Crystal; Symmetry; Theory; D(E) averaged from about 0.2 eV below to about 0.2 eV above E_F [states/eV per atom]
MoWO5; Amm2; rMS-RPBEl; 0.321